compound, symmetry, system, method, result
Co3Ni, Pm-3m, (110) facet, r²SCAN, specific surface energy 2.68 J/m²
LiBiO3, Pccn, -, r²SCAN, net spin moment 0.00 μB per atom
Ir7Cu, Fm-3m, -, r²SCAN, calculated bandgap energy 0.00 eV
HgGaSbTe, R3m, -, HSE06, calculated minimum direct energy gap 0.23 eV; calculated fundamental gap including spin–orbit effects 0.00 eV